Computed values

Calculations on Ba$_{2}$N$_{2}$Cl (C2/c, #15) with PBEsol yield a bulk modulus of 43 GPa.
With PET-OMAD-S (machine-learned potential), we obtain for GaAl2N3 (Immm) a bulk modulus of 252 GPa.
With PET-OMat-S (machine-learned potential), we obtain for Cu$_{2}$Al$_{7}$ (P$\bar{3}$1m, #162) a bulk modulus of 96 GPa.
With HSE06, we obtain for NbAg$_{4}$ (I4/m, #87) a bulk modulus of 119 GPa.
With HISS, we obtain for CrAl$_{4}$ (Im$\bar{3}$m, #229) a bulk modulus of 104 GPa.
With PET-OMat-S (machine-learned potential), we obtain for Sr$_{2}$CdAsSb (Cmc2$_{1}$, #36) a bulk modulus of 35 GPa.
Calculations on phosphorus trichloride (P6$_{3}$, #173) with rVV10 yield a bulk modulus of 9 GPa.
Calculations on V3S5Se (Cm) with rVV10 yield a bulk modulus of 49 GPa.
With PBEsol, we obtain for Zr2Ta2C3Si (Imm2) a bulk modulus of 226 GPa.
Calculations on Zn$_{7}$S$_{4}$TeSe$_{2}$ (Cm, #8) with PBEsol yield a bulk modulus of 69 GPa.
With PET-MAD-S 1.6 (machine-learned potential), we obtain for FrTl$_{2}$TaO$_{4}$ (I$\bar{4}$2m, #121) a bulk modulus of 37 GPa.
Calculations on Nb$_{2}$Co$_{5}$Ni (Cmmm, #65) with PBEsol yield a bulk modulus of 233 GPa.
Calculations on Mg$_{3}$In$_{2}$Se$_{6}$ (R3, #146) with PBEsol yield a bulk modulus of 30 GPa.
With SevenNet-0 (machine-learned potential), we obtain for RhAuAg$_{4}$ (Pmmm, #47) a bulk modulus of 101 GPa.
Calculations on MgPt$_{6}$Sn (P4/mmm, #123) with MACE-MPA-0 (machine-learned potential) yield a bulk modulus of 186 GPa.
With LC-ωPBE+SOC, we obtain for Cs$_{4}$Cd$_{2}$SnSi (Amm2, #38) a bulk modulus of 14 GPa.
Calculations on Ti2MoRu (Fm-3m) with PET-OMat-S (machine-learned potential) yield a bulk modulus of 187 GPa.
With HSE06, we obtain for LaInAl (P6$_{3}$/mmc, #194) (remark: doubtful: it relaxed to a cell whose proportions differ from the given one's by over 8%) a bulk modulus of 54 GPa.
With PBEsol, we obtain for SrCa2PbTe2Se2 (P2/m) a bulk modulus of 44 GPa.
Calculations on Ag$_{2}$TlBSe$_{4}$ (I$\bar{4}$, #82) with MACE-MPA-0 (machine-learned potential) yield a bulk modulus of 49 GPa.
With HSE06, we obtain for CdPbSTe (Pmm2, #25) a bulk modulus of 31 GPa.
Calculations on LiZrRhSn (F$\bar{4}$3m, #216) with PBEsol yield a bulk modulus of 138 GPa.
Calculations on Hf$_{2}$MnRu (Fm$\bar{3}$m, #225) with PET-OMat-S (machine-learned potential) yield a bulk modulus of 168 GPa.
Calculations on CaZnAsI (R$\bar{3}$m, #166) with PET-OMat-S+D3(BJ) (machine-learned potential) yield a bulk modulus of 33 GPa.
Calculations on ZrMo2N3 (P-6m2) with PBEsol yield a bulk modulus of 323 GPa.
With HISS, we obtain for CdRhNiHg (F$\bar{4}$3m, #216) a bulk modulus of 148 GPa.
Calculations on CaCu$_{2}$SiSe$_{2}$Te$_{2}$ (C2, #5) with PET-MAD-S 1.6 (machine-learned potential) yield a bulk modulus of 31 GPa.
Calculations on YTi$_{2}$Ru$_{3}$ (P4/mmm, #123) with HSE06 yield a bulk modulus of 191 GPa.
Calculations on SrBaNI (P-3m1) with PET-MAD-S 1.6 (machine-learned potential) yield a bulk modulus of 41 GPa.
Calculations on Ca$_{2}$MgAsSb (Cmc2$_{1}$, #36) with SevenNet-0 (machine-learned potential) yield a bulk modulus of 36 GPa.
Calculations on Nb4W2Mo3 (P-3m1) with PBEsol yield a bulk modulus of 244 GPa.
With PBEsol, we obtain for La$_{2}$AsTe (P4/mmm, #123) a bulk modulus of 68 GPa.